First-principles data

Task: estimate the DFT-r2SCAN result for the Mg-vacancy pair (Mg<sub>Ga</sub>–V<sub>Ga</sub>) in wurtzite GaN (total magnetic moment 2 μB for q = -2 and 1 μB for q = -3) (remark: the pair isn't bound at some charges; such values missed their lab check).
Answer: emission width at 0 K (hole capture at charge -3) 0.30 eV

Q: What does DFT-HSE06 give for C substituting for O (C<sub>O</sub>) in ordered Hf<sub>0.5</sub>Zr<sub>0.5</sub>O<sub>2</sub> (No. 7) (at an O site coordinated by 1 Hf and 2 Zr (mean distance 2.11 Å), magnetic moment 1 μB in charge state +1 and 0 μB in charge state 0, metastable configuration in charge state +1) (remark: one charge is never the lowest (negative U); such values missed their lab check)?
A: The emission width at 0 K (electron capture at charge +1) is 0.50 eV.

Q: What does DD-r2SCAN give for the Zn-Zn pair (Zn<sub>Si</sub>–Zn<sub>Si</sub>) in diamond cubic Si (total magnetic moment 1 μB for q = -1 and 0 μB for q = -2) (remark: such values missed their lab check)?
A: The emission width at 0 K (electron capture at charge -1) is 0.08 eV and the emission width at 0 K (hole capture at charge -2) is 0.06 eV.

Task: estimate the DD-r2SCAN result for Be substituting for Al (Be<sub>Al</sub>) in α-Al<sub>2</sub>O<sub>3</sub> (No. 167) (total magnetic moment 1 μB for q = 0 and 0 μB for q = -1) (remark: such values missed their lab check).
Answer: emission width at 0 K (electron capture at charge 0) 0.83 eV

Task: estimate the DFT-HSE06 result for Te substituting for O (Te<sub>O</sub>) in bixbyite In<sub>2</sub>O<sub>3</sub> (No. 206) (total magnetic moment 1 μB for q = +1 and 0 μB for q = 0) (remark: one charge is never the lowest (negative U); the host also self-traps holes; such values missed their lab check).
Answer: emission width at 0 K (hole capture at charge 0) 0.36 eV

Q: What does HISS give for vanadium substituting for Y in cubic Y<sub>2</sub>O<sub>3</sub> (at the Y site with 6 O neighbors (average distance 2.28 Å), spin moment 0 μB in the +2 charge state and 1 μB in the +1 charge state) (remark: such values missed their lab check)?
A: The emission width at 0 K (electron capture at charge +2) is 0.61 eV.

Q: What does DFT-r2SCAN give for the vacancy-F pair (V<sub>Si</sub>–F<sub>i</sub>) in 4H-SiC (Si_h site, net magnetic moment 0 μB when the charge is +1 and 1 μB when it is 0) (remark: the same atoms are lower as another defect; the spin is unsure; such values missed their lab check)?
A: The emission width at 0 K (electron capture at charge +1) is 0.30 eV.

Q: What does DFT-r2SCAN give for Si on Al's site next to a vacancy of N in wurtzite AlN (P63mc) (net spin 0 μB at charge +2 and 1 μB at charge +1) (remark: the pair isn't bound at some charges; such values missed their lab check)?
A: The emission width at 0 K (electron capture at charge +2) is 0.52 eV and the emission width at 0 K (hole capture at charge +1) is 0.51 eV.